transition-state theory on optB88-vdW//r2SCAN+rVV10 (no better than guessing on published processes) predicts that the initial uptake of HfCl4 after the inhibitor 1-hexyne (100 Pa; a layer with a one-molecule gap in each cell wherever it stays) on clean W(110) compared with amorphous SiO2 with an OH density of 4.1 nm⁻² (10 Pa precursor partial pressure) (remark: r2SCAN+rVV10 missed its lab check on sticking probabilities; first steps on ideal surfaces, not a film's selectivity; one patch of a glass that a learned potential made; the limits are for a further step that takes 1 s or no time; the slab has a lower form; this approach missed its lab check on selectivity; uptake on W(110) is rough) has a lower limit of log10 of the uptake rate on W(110) over that on SiO2 (150 °C) of -18.6, a lower limit of log10 of the uptake rate on W(110) over that on SiO2 (250 °C) of -18.5, a lower limit of log10 of the uptake rate on W(110) over that on SiO2 (350 °C) of -18.3, a upper limit of log10 of the uptake rate on W(110) over that on SiO2 (150 °C) of -16.1, a upper limit of log10 of the uptake rate on W(110) over that on SiO2 (250 °C) of -13.9 and a upper limit of log10 of the uptake rate on W(110) over that on SiO2 (350 °C) of -12.3.